Relaxed structures from a DFT study of Si on Al's site near the interface of amorphous Al2O3 on amorphous InGaZn4O7

They can include metastable forms and reference structures, such as a clean host or a free molecule. Learned potentials proposed many of the starting structures, and made any amorphous part.

A periodic cell (Al51Ga11In11O155SiZn44, net moment 1 μB), relaxed in r2SCAN:
273
Lattice="11 0 0 0 11 0 0 0 25.5228" pbc="T T T"
Al 3.632 1.349 0.008
Zn 3.54 4.365 0.046
Zn 0.567 1.335 0.188
O 5.489 3.853 0.166
O 8.581 7.753 0.177
Al 10.69 4.562 0.336
Zn 2.241 6.97 0.399
Zn 5.101 8.635 0.394
Ga 6.652 0.496 0.52
Zn 10.526 7.885 0.468
O 7.03 9.729 0.577
In 7.583 5.816 0.685
O 3.217 8.848 0.79
Zn 8.614 2.309 1.42
O 2.991 5.584 1.431
O 6.012 7.2 1.435
O 3.936 1.868 1.671
O 10.422 1.549 1.798
O 7.743 3.981 2.05
O 6.871 1.362 2.122
O 10.856 4.448 2.124
O 0.886 7.585 2.092
In 7.75 8.446 2.13
In 5.69 3.188 2.273
Zn 4.463 6.505 2.382
Zn 1.355 5.666 2.583
O 8.684 6.579 2.554
Zn 2.38 8.886 2.623
Zn 10.684 10.884 2.741
Ga 3.054 0.955 3.028
O 9.55 9.334 2.962
O 1.665 10.675 2.989
Zn 0.318 2.757 3.166
O 4.856 4.864 3.323
Zn 10.5 7.662 3.526
In 8.924 4.799 3.638
O 3.803 7.903 3.618
O 6.967 9.598 3.655
O 2.148 2.409 3.801
O 4.392 10.975 3.811
Zn 6.312 0.627 3.86
O 5.489 2.501 4.377
Zn 5.278 8.951 4.429
O 1.939 5.463 4.451
Ga 8.662 10.02 4.612
O 10.172 3.345 4.701
In 3.41 3.831 4.675
O 10.292 0.171 4.759
Zn 5.741 5.742 4.82
O 0.947 8.407 4.844
O 9.937 6.334 5.026
Zn 1.079 10.368 5.032
Zn 2.613 7.286 5.069
O 7.56 5.003 5.282
O 7.687 0.453 5.358
O 6.356 7.384 5.543
Zn 4.286 0.511 5.694
In 0.351 4.823 5.743
Zn 9.428 1.591 5.887
Ga 8.134 6.868 5.896
O 8.913 8.671 5.854
O 4.651 4.659 6.09
O 2.417 0.202 6.16
In 6.446 3.238 6.176
O 5.095 9.764 6.196
O 1.829 3.563 6.629
In 10.78 8 6.58
O 3.264 7.73 6.827
Zn 6.662 10.805 6.91
O 5.396 1.46 7.025
Zn 1.502 1.636 6.97
O 8.195 2.457 7.168
Zn 5.321 8.136 7.204
O 0.566 6.182 7.418
Zn 2.793 9.6 7.396
O 10.7 1.461 7.589
O 8.683 6.849 7.733
O 0.804 9.394 7.658
Zn 4.67 5.126 7.957
O 6.232 4.035 8.23
Zn 2.316 6.827 8.216
Zn 4.236 1.184 8.545
Zn 9.706 2.865 8.521
Ga 1.963 3.831 8.48
O 5.574 6.773 8.523
O 6.776 9.679 8.473
Zn 0.032 10.84 8.64
Zn 6.991 2.328 8.769
Zn 7.281 5.638 8.793
O 2.553 2.112 8.851
Zn 10.218 5.743 8.866
O 3.824 10.311 8.907
O 3.091 5.13 9.093
In 8.339 8.489 9.113
O 8.784 4.48 9.313
O 0.394 3.999 9.409
O 9.489 10.138 9.732
O 5.678 1.429 9.925
O 2.394 7.68 9.899
O 8.587 2.058 10.142
Zn 5.683 10.258 10.079
O 10.383 7.132 10.227
O 1.112 10.977 10.301
O 7.503 7.085 10.425
Zn 5.51 7.304 10.375
In 2.814 9.617 10.656
Ga 8.52 0.358 10.821
In 2.134 1.712 10.908
Ga 8.392 3.746 11.033
Ga 1.019 7.286 11.008
Zn 3.451 5.166 11.097
O 4.741 8.867 11.211
Zn 0.33 4.436 11.322
Ga 5.36 2.518 11.359
O 6.596 3.905 11.393
Zn 10.729 9.919 11.382
O 7.11 10.444 11.421
O 3.651 3.242 11.469
O 3.506 0.356 11.724
Zn 8.937 6.939 11.746
O 9.553 4.957 11.852
O 4.874 6.167 11.935
O 1.635 5.795 12.049
O 0.636 2.641 12.121
O 1.139 8.786 12.056
O 9.708 0.344 12.271
O 9.356 8.63 12.651
Zn 6.38 5.324 12.771
Zn 4.715 7.916 12.938
Ga 10.146 1.905 13.042
O 5.596 1.701 13.136
O 8.533 2.821 13.086
Zn 7.705 9.599 13.05
Al 4.064 0.637 13.341
O 7.926 6.217 13.624
Zn 1.622 3.079 13.81
Zn 9.336 4.97 13.83
Al 2.037 6.191 13.835
Zn 10.918 8.638 13.751
O 3.009 7.656 13.861
O 3.031 1.806 14.064
Zn 4.315 3.304 14.1
O 6.269 8.388 14.06
Ga 7.081 2.406 14.161
O 2.773 4.624 14.279
O 4.185 10.134 14.276
O 6.176 4.092 14.362
O 10.88 4.155 14.405
O 0.464 6.885 14.522
O 7.165 10.685 14.618
O 10.859 1.624 14.721
O 1.164 9.904 14.654
Al 2.766 9.121 14.833
Al 7.466 7.366 14.939
Al 5.702 9.821 15.252
Al 0.316 0.142 15.571
O 8.801 8.119 15.74
O 7.813 1.887 15.814
Al 10.897 3.127 15.797
Al 8.087 0.151 16.018
O 9.73 10.498 16.001
O 4.578 3.209 16.139
Al 5.904 4.825 16.07
O 4.307 5.66 16.133
O 1.626 3.157 16.238
Al 2.962 4.394 16.21
O 6.712 6.439 16.192
Si 0.389 6.637 16.173
O 1.832 5.965 16.395
O 3.081 8.764 16.473
O 5.347 0.211 16.556
O 10.078 5.865 16.647
O 6.149 8.887 16.696
O 7.434 4.246 16.943
Al 9.714 8.959 16.914
O 0.36 8.152 16.956
O 0.867 0.673 17.07
Al 4.89 1.801 17.149
O 9.864 3.163 17.153
Al 8.012 2.64 17.481
Al 1.737 2.024 17.604
Al 8.662 5.388 17.565
Al 3.519 6.282 17.617
O 7.718 10.881 17.743
Al 6.396 7.442 17.779
Al 1.977 8.715 17.783
O 3.359 1.513 18.003
Al 6.044 10.202 17.976
O 3.139 4.567 18.062
O 6.234 2.38 18.209
O 5.055 6.503 18.513
O 7.781 6.592 18.549
O 2.499 7.283 18.631
O 9.578 9.409 18.636
O 2.171 10.077 18.846
O 8.927 1.857 18.896
O 1.129 2.923 18.977
Al 10.263 3.114 19.052
O 9.174 4.565 19.118
O 6.008 8.788 19.101
Al 8.976 0.106 19.186
O 5.122 0.116 19.34
Al 3.36 0.307 19.298
Al 5.785 3.077 19.747
Al 2.543 4.137 19.658
O 1.136 5.34 20.045
O 6.49 4.663 20.095
Al 10.024 8.482 20.056
O 4.001 3.044 20.186
Al 8.18 5.628 20.157
Al 5.23 5.892 20.151
O 0.749 8.405 20.168
O 10.694 0.257 20.279
Al 2.023 6.997 20.34
O 9.364 6.971 20.464
Al 1.179 10.149 20.451
O 7.82 10.829 20.539
Al 5.076 8.605 20.589
O 3.59 5.543 20.655
O 2.487 0.38 20.829
Al 6.161 0.301 20.866
O 10.502 3.062 20.916
O 3.344 8.316 20.989
O 6.006 2.033 21.159
O 5.891 7.129 21.228
Al 0.503 4.431 21.4
Al 10.751 1.467 21.649
O 9.524 9.169 21.628
O 5.345 9.952 21.667
Al 4.392 2.567 21.891
O 2.124 3.814 21.973
O 8.357 5.558 22.028
O 1.844 6.648 22.143
Al 9.041 7.302 22.192
Al 8.458 10.495 22.221
O 0.966 10.054 22.392
O 9.258 1.148 22.528
Al 3.278 5.318 22.513
Al 2.369 0.303 22.613
O 4.012 1.106 22.789
O 4.724 4.058 22.824
Al 2.997 8.051 22.766
O 1.092 1.625 22.894
O 6.873 0.297 22.992
O 10.756 4.839 22.96
O 7.652 7.927 23.031
Al 5.995 7.202 23.119
O 4.226 6.799 23.171
O 10.45 7.494 23.279
O 7.544 3.373 23.401
Al 8.932 4.593 23.351
Al 10.643 9.298 23.408
Al 5.1 10.53 23.396
O 3.284 9.817 23.49
Al 7.913 1.656 23.555
Al 1.64 3.26 23.727
Al 0.826 6.353 23.667
O 8.999 9.948 23.892
Al 6.038 4.205 24.029
O 2.269 5.066 24.069
O 5.767 8.849 24.108
O 6.552 5.861 24.234
O 1.957 7.847 24.242
Al 7.731 8.892 24.563
O 3.028 2.726 24.703
Al 2.136 9.555 25.015
O 5.063 0.394 25.086
O 0.4 3.153 25.07
O 9.075 4.722 25.13
O 0.315 9.516 25.118
O 8.021 1.47 25.279
O 2.183 0.323 25.434
O 0.35 6.133 25.43

A periodic cell (Al51Ga11In11O155SiZn44, charge +1), relaxed in r2SCAN:
273
Lattice="11 0 0 0 11 0 0 0 25.5228" pbc="T T T"
Al 3.622 1.387 0.033
Zn 3.565 4.422 0.04
Zn 0.554 1.36 0.173
O 5.514 3.911 0.168
O 8.56 7.773 0.178
Al 10.68 4.606 0.352
Zn 2.254 6.979 0.36
Zn 10.517 7.925 0.441
Zn 5.09 8.657 0.388
Ga 6.646 0.522 0.517
O 7.007 9.754 0.588
In 7.557 5.837 0.664
O 3.209 8.863 0.79
Zn 8.62 2.328 1.417
O 2.991 5.62 1.44
O 6.009 7.217 1.44
O 3.952 1.893 1.699
O 10.428 1.575 1.815
O 6.878 1.38 2.128
O 7.759 4.002 2.06
O 10.851 4.485 2.145
O 0.875 7.612 2.103
In 7.747 8.464 2.12
In 5.707 3.207 2.264
Zn 4.463 6.527 2.384
Zn 1.357 5.712 2.581
O 8.697 6.615 2.583
Zn 2.372 8.894 2.615
Zn 10.696 10.902 2.743
O 9.545 9.364 2.949
Ga 3.057 0.962 3.036
O 1.669 10.684 3.021
Zn 0.333 2.781 3.159
O 4.868 4.881 3.32
Zn 10.477 7.675 3.522
In 8.946 4.82 3.636
O 3.796 7.913 3.627
O 6.956 9.593 3.656
O 2.156 2.42 3.816
O 4.394 10.988 3.828
Zn 6.308 0.627 3.852
O 5.494 2.516 4.375
Zn 5.279 8.942 4.436
O 1.955 5.456 4.45
Ga 8.659 10.017 4.596
O 10.195 3.358 4.706
In 3.438 3.836 4.651
O 10.296 0.167 4.765
Zn 5.747 5.741 4.828
O 0.932 8.385 4.86
O 9.961 6.309 5.048
Zn 2.611 7.294 5.074
Zn 1.071 10.342 5.058
O 7.571 5.005 5.282
O 7.68 0.436 5.357
O 6.358 7.375 5.562
Zn 4.283 0.485 5.713
In 0.379 4.815 5.742
O 8.925 8.646 5.806
Zn 9.435 1.56 5.889
Ga 8.137 6.864 5.9
O 4.654 4.645 6.094
O 2.419 0.175 6.18
In 6.455 3.23 6.165
O 5.083 9.74 6.205
In 10.764 7.958 6.596
O 1.808 3.546 6.659
O 3.27 7.698 6.839
Zn 6.664 10.764 6.899
O 5.407 1.439 7.033
Zn 1.513 1.613 6.983
O 8.21 2.446 7.141
Zn 5.331 8.123 7.229
O 0.577 6.141 7.434
Zn 2.786 9.56 7.424
O 10.71 1.42 7.589
O 0.795 9.372 7.637
O 8.727 6.872 7.732
Zn 4.69 5.098 7.971
O 6.26 4.01 8.223
Zn 2.339 6.781 8.23
Zn 9.734 2.822 8.502
Ga 1.981 3.789 8.512
O 5.607 6.743 8.531
O 6.764 9.617 8.451
Zn 4.241 1.133 8.555
Zn 6.984 2.272 8.723
Zn 0.061 10.806 8.662
Zn 7.313 5.621 8.767
O 2.559 2.06 8.855
Zn 10.286 5.716 8.921
O 3.816 10.268 8.935
O 3.117 5.087 9.102
O 8.828 4.46 9.243
In 8.311 8.447 9.167
O 0.421 3.934 9.46
O 9.505 10.075 9.696
O 5.712 1.359 9.905
O 2.375 7.657 9.889
O 8.599 2.014 10.093
Zn 5.668 10.189 10.074
O 10.42 7.032 10.328
O 1.103 10.946 10.333
O 7.546 6.995 10.449
Zn 5.54 7.241 10.399
In 2.807 9.563 10.701
Ga 8.521 0.306 10.756
In 2.153 1.661 10.933
Ga 8.425 3.721 10.925
Zn 3.484 5.073 11.146
Ga 1.077 7.205 11.074
O 4.748 8.803 11.225
Ga 5.41 2.435 11.354
O 3.701 3.144 11.431
O 6.662 3.816 11.405
Zn 0.405 4.353 11.394
Zn 10.71 9.803 11.401
O 7.146 10.342 11.364
O 3.505 0.292 11.771
Zn 8.981 6.865 11.833
O 9.589 4.79 11.88
O 4.916 6.104 11.937
O 1.728 5.694 12.025
O 1.175 8.737 12.071
O 9.683 0.277 12.208
O 0.714 2.59 12.257
O 9.405 8.611 12.655
Zn 6.397 5.247 12.776
Zn 4.76 7.855 12.966
O 5.655 1.604 13.091
Ga 10.2 1.744 13.057
Zn 7.778 9.615 13.059
O 8.618 2.717 13.24
Al 4.144 0.499 13.367
O 7.966 6.142 13.596
Zn 9.14 4.615 13.796
O 3.014 7.539 13.839
Zn 10.964 8.552 13.822
Al 2.085 6.047 13.891
Zn 1.728 2.713 14.019
O 6.359 8.384 14.037
Zn 4.394 3.223 14.119
Ga 7.086 2.274 14.193
O 2.823 4.415 14.153
O 0.251 6.617 14.17
O 3.246 1.635 14.263
O 4.23 9.981 14.302
O 6.234 4.019 14.364
O 1.296 9.871 14.621
O 7.146 10.775 14.586
O 0.013 1.51 14.672
O 10.681 4.242 14.926
Al 7.551 7.333 14.901
Al 2.816 8.956 14.869
Al 5.769 9.785 15.233
Si 0.106 5.737 15.58
O 8.872 8.154 15.654
Al 0.362 10.823 15.825
O 7.792 1.927 15.887
O 1.705 5.815 15.884
Al 10.926 2.707 16.019
O 4.291 5.721 15.999
O 9.621 10.579 15.977
Al 8.013 0.195 16.063
Al 3.001 4.421 16.15
Al 5.907 4.848 16.062
O 1.699 3.141 16.207
O 4.627 3.279 16.193
O 6.716 6.472 16.151
O 3.147 8.414 16.509
O 5.348 0.221 16.551
O 10.082 6.072 16.747
O 6.242 8.934 16.699
Al 9.706 9.007 16.904
O 0.456 9.14 16.9
O 0.578 1.079 17.03
O 7.426 4.294 16.981
Al 4.919 1.826 17.148
O 9.834 3.263 17.238
Al 3.519 6.538 17.433
Al 7.984 2.686 17.546
Al 8.7 5.386 17.612
Al 1.795 2.121 17.656
Al 6.426 7.471 17.757
Al 1.929 8.772 17.769
O 7.67 10.969 17.791
O 3.043 4.777 17.938
O 3.371 1.517 17.98
Al 6.038 10.239 17.997
O 6.22 2.42 18.244
O 5.019 6.577 18.428
O 7.772 6.61 18.547
O 2.346 7.275 18.567
O 9.429 9.405 18.65
O 2.229 10.151 18.8
O 8.907 1.896 18.952
O 1.156 3.03 18.983
Al 10.246 3.152 19.099
O 5.967 8.821 19.09
Al 8.925 0.136 19.201
O 9.165 4.606 19.194
Al 3.386 0.36 19.324
O 5.131 0.166 19.361
Al 2.533 4.293 19.544
Al 5.75 3.149 19.76
O 3.953 3.15 20.118
O 6.449 4.74 20.088
O 1.111 5.375 20.079
Al 5.192 5.978 20.082
O 0.717 8.473 20.134
Al 9.982 8.542 20.061
Al 8.149 5.686 20.179
O 10.684 0.279 20.266
Al 1.977 7.043 20.311
Al 1.178 10.194 20.42
O 9.321 7.035 20.482
O 3.558 5.626 20.616
Al 5.046 8.676 20.586
O 7.787 10.871 20.572
O 2.462 0.444 20.822
Al 6.139 0.38 20.909
O 10.534 3.061 20.938
O 3.3 8.385 20.956
O 5.915 2.108 21.174
O 5.854 7.188 21.203
Al 0.547 4.416 21.419
Al 10.745 1.464 21.668
O 9.526 9.222 21.658
O 5.302 10.014 21.678
Al 4.264 2.664 21.865
O 2.172 3.821 22.031
O 8.352 5.599 22.053
O 1.824 6.7 22.135
Al 9.024 7.34 22.206
Al 8.428 10.526 22.239
O 0.956 10.097 22.381
O 9.245 1.172 22.542
Al 3.272 5.386 22.506
Al 2.348 0.349 22.612
Al 2.959 8.115 22.744
O 3.963 1.183 22.792
O 4.703 4.129 22.817
O 1.07 1.656 22.937
O 6.842 0.358 22.99
O 10.778 4.853 22.968
O 7.625 7.981 23.017
Al 5.969 7.256 23.096
O 4.2 6.875 23.152
Al 8.949 4.619 23.349
O 10.429 7.529 23.299
O 7.546 3.416 23.403
Al 10.62 9.344 23.393
Al 5.07 10.588 23.403
O 3.26 9.875 23.498
Al 7.899 1.698 23.558
Al 0.814 6.395 23.662
Al 1.637 3.307 23.766
O 8.969 9.984 23.912
Al 6.032 4.253 24.001
O 2.273 5.133 24.087
O 5.75 8.9 24.11
O 6.516 5.917 24.225
O 1.934 7.899 24.235
Al 7.704 8.921 24.565
O 3.016 2.775 24.753
Al 2.122 9.595 25.024
O 5.052 0.444 25.092
O 0.392 3.193 25.104
O 9.07 4.76 25.134
O 0.297 9.571 25.114
O 8.012 1.504 25.282
O 0.343 6.172 25.437
O 2.18 0.352 25.499

A periodic cell (Al51Ga11In11O155SiZn44, charge +1), relaxed in r2SCAN:
273
Lattice="11 0 0 0 11 0 0 0 25.5228" pbc="T T T"
Al 3.648 1.348 0.054
Zn 3.576 4.397 0.086
Zn 0.582 1.336 0.222
O 5.533 3.918 0.199
O 8.565 7.746 0.185
Al 10.692 4.582 0.349
Zn 2.256 6.965 0.371
Zn 5.094 8.647 0.396
Ga 6.663 0.508 0.541
Zn 10.519 7.907 0.47
O 7.016 9.736 0.604
In 7.559 5.812 0.688
O 3.211 8.837 0.798
O 6.013 7.2 1.444
Zn 8.635 2.326 1.47
O 2.993 5.609 1.459
O 3.957 1.882 1.714
O 10.444 1.567 1.844
O 7.752 3.99 2.102
O 10.855 4.475 2.141
O 0.867 7.605 2.094
In 7.745 8.45 2.139
O 6.878 1.38 2.152
In 5.695 3.197 2.304
Zn 4.466 6.521 2.4
Zn 1.348 5.707 2.587
O 8.702 6.606 2.584
Zn 2.356 8.896 2.634
Zn 10.723 10.898 2.8
O 9.539 9.37 2.966
O 1.677 10.686 3.037
Ga 3.053 0.959 3.06
Zn 0.343 2.793 3.177
O 4.875 4.881 3.353
Zn 10.483 7.685 3.531
O 3.791 7.909 3.63
In 8.94 4.83 3.664
O 6.952 9.573 3.681
Zn 6.327 0.597 3.846
O 2.166 2.441 3.817
O 4.417 10.974 3.8
O 5.435 2.493 4.431
Zn 5.231 8.987 4.446
O 1.942 5.473 4.453
Ga 8.66 10.02 4.614
O 10.203 3.382 4.72
In 3.42 3.861 4.689
O 10.29 0.175 4.793
O 0.94 8.392 4.83
Zn 5.726 5.785 4.862
O 9.946 6.325 5.058
Zn 2.61 7.299 5.086
Zn 1.052 10.348 5.203
O 7.553 5.032 5.295
O 7.667 0.437 5.364
O 6.36 7.413 5.589
Zn 4.345 0.627 5.656
In 0.374 4.853 5.762
O 8.936 8.662 5.832
Zn 9.433 1.594 5.889
Ga 8.136 6.887 5.928
O 2.489 0.312 6.131
O 4.643 4.683 6.124
In 6.444 3.276 6.184
O 4.981 9.784 6.218
In 10.786 7.998 6.591
O 1.845 3.621 6.661
O 3.28 7.708 6.841
Zn 6.627 10.773 6.89
Zn 1.537 1.692 6.963
O 5.44 1.468 7.076
O 8.205 2.487 7.13
Zn 5.375 8.146 7.246
Zn 2.94 9.637 7.304
O 0.577 6.211 7.433
O 0.854 9.551 7.4
O 10.728 1.519 7.549
O 8.7 6.893 7.757
Zn 4.65 5.107 8.023
O 6.229 4.03 8.241
Zn 2.362 6.816 8.248
O 6.715 9.549 8.375
Zn 9.719 2.898 8.482
Ga 1.971 3.852 8.527
Zn 4.231 1.203 8.568
O 5.569 6.755 8.566
Zn 0.096 10.876 8.558
Zn 6.969 2.302 8.724
Zn 7.271 5.655 8.788
O 2.562 2.132 8.882
Zn 10.239 5.785 8.914
O 3.843 10.314 8.926
O 8.784 4.506 9.247
O 3.089 5.134 9.175
In 8.29 8.481 9.199
O 0.365 4.025 9.378
O 9.505 10.152 9.564
O 5.703 1.385 9.929
O 2.318 7.713 9.89
Zn 5.611 10.171 10.008
O 8.569 2.061 10.071
O 1.127 10.994 10.232
O 10.389 7.178 10.264
Zn 5.493 7.257 10.432
O 7.503 7.032 10.477
Ga 8.5 0.339 10.677
In 2.805 9.611 10.665
Ga 8.407 3.762 10.939
In 2.149 1.703 10.96
Ga 1.034 7.256 11.091
Zn 10.712 9.911 11.218
O 7.177 10.229 11.162
Zn 0.38 4.399 11.336
Zn 3.357 5.116 11.333
O 4.698 8.807 11.277
Ga 5.391 2.47 11.362
O 6.647 3.845 11.433
O 3.695 3.189 11.513
O 3.486 0.317 11.78
O 9.569 4.908 11.8
Zn 8.983 6.899 11.791
O 4.893 6.104 11.959
O 1.143 8.858 12.001
O 9.646 0.311 12.127
O 0.66 2.64 12.092
O 1.563 5.768 12.105
O 9.343 8.638 12.628
Zn 6.438 5.319 12.765
Ga 10.2 1.806 12.946
Zn 7.622 9.497 12.885
Zn 4.521 7.762 12.997
O 5.634 1.636 13.115
O 8.646 2.835 13.173
Al 4.062 0.522 13.406
O 8.044 6.139 13.639
Zn 10.981 8.896 13.612
Zn 9.427 4.75 13.766
O 2.82 7.457 13.935
Zn 4.295 3.257 13.986
O 6.286 8.268 13.999
Ga 7.085 2.458 14.094
O 3.135 1.687 14.233
Zn 1.536 2.852 14.186
O 2.833 4.474 14.233
Al 1.738 5.966 14.238
O 6.182 4.087 14.332
O 4.141 9.948 14.299
O 7.086 10.61 14.439
O 0.075 1.546 14.475
O 0.156 4.531 14.468
O 0.172 7.176 14.554
O 1.248 9.896 14.729
Al 7.473 7.274 14.887
Al 2.717 8.922 14.906
Al 5.701 9.698 15.172
Al 0.342 0.198 15.514
Al 8.063 0.18 15.728
O 9.697 10.55 15.711
O 7.761 1.883 15.779
O 8.903 8.072 15.833
Si 10.416 7.341 15.96
Al 5.915 4.782 16.051
O 4.356 5.691 16.081
O 1.735 5.754 16.135
O 4.677 3.212 16.176
Al 3.111 4.358 16.189
O 6.778 6.37 16.16
O 1.68 3.209 16.283
Al 0.336 4.511 16.27
O 5.387 0.149 16.493
O 10.059 5.939 16.646
O 2.946 8.394 16.552
O 6.006 8.742 16.629
O 7.432 4.167 16.991
O 0.042 8.443 17.024
O 0.743 0.624 17.103
Al 4.852 1.72 17.093
Al 9.375 9.448 17.091
O 10.122 3.664 17.285
Al 3.397 6.469 17.424
O 7.816 10.491 17.353
Al 1.645 1.993 17.546
Al 7.86 2.535 17.469
Al 8.764 5.164 17.667
Al 6.395 7.345 17.748
Al 1.742 8.648 17.812
O 3.305 1.444 17.919
Al 6.074 10.088 17.863
O 3.15 4.681 18.013
O 6.209 2.24 18.233
O 7.778 6.474 18.496
O 4.925 6.645 18.481
O 2.257 7.182 18.599
O 9.04 1.82 18.661
O 9.605 9.633 18.826
O 2.116 10.025 18.825
O 1.175 2.902 18.978
Al 10.324 3.197 19.067
O 6.181 8.772 19.083
O 5.104 0.008 19.241
Al 3.33 0.248 19.227
O 9.101 4.512 19.33
Al 9.243 0.267 19.474
Al 2.522 4.156 19.553
Al 5.707 3.086 19.709
O 6.378 4.681 20.038
O 3.941 3.055 20.145
O 1.086 5.276 20.066
Al 5.128 5.927 20.076
Al 9.995 8.534 20.126
Al 8.076 5.669 20.187
O 0.713 8.396 20.216
Al 1.994 6.942 20.334
O 10.801 0.349 20.398
O 9.206 7.078 20.466
Al 5.131 8.616 20.533
Al 1.232 10.114 20.497
O 7.867 0 20.569
O 3.522 5.553 20.643
Al 6.141 0.31 20.74
O 2.558 0.328 20.82
O 10.541 3.024 20.946
O 3.369 8.324 20.944
O 5.937 2.018 21.101
O 5.886 7.109 21.183
Al 0.53 4.389 21.455
O 5.421 9.968 21.636
O 9.536 9.268 21.678
Al 10.811 1.5 21.788
Al 4.34 2.584 21.867
O 2.143 3.796 22.06
O 8.338 5.577 22.055
O 1.835 6.648 22.142
Al 9.007 7.302 22.218
Al 8.424 10.54 22.298
O 1.007 10.044 22.41
Al 3.276 5.325 22.523
Al 2.421 0.292 22.615
O 9.289 1.174 22.614
Al 3.002 8.07 22.735
O 4.03 1.125 22.801
O 4.723 4.065 22.814
O 1.157 1.61 22.976
O 10.748 4.848 22.981
O 7.63 7.975 23.016
O 6.89 0.327 23.075
O 4.226 6.816 23.144
Al 5.987 7.217 23.094
O 10.439 7.509 23.266
O 7.539 3.388 23.417
Al 8.927 4.608 23.368
Al 10.634 9.318 23.409
Al 5.136 10.563 23.389
O 3.318 9.828 23.486
Al 7.925 1.686 23.62
Al 0.82 6.375 23.668
Al 1.693 3.272 23.8
O 8.992 9.955 23.947
Al 6.031 4.227 24.023
O 2.292 5.098 24.11
O 5.765 8.864 24.116
O 6.547 5.886 24.22
O 1.963 7.866 24.223
Al 7.712 8.898 24.583
O 3.075 2.748 24.768
Al 2.145 9.562 25.015
O 5.076 0.409 25.11
O 0.423 3.165 25.11
O 0.322 9.528 25.117
O 9.07 4.726 25.153
O 8.04 1.501 25.338
O 0.344 6.156 25.431
O 2.201 0.323 25.485
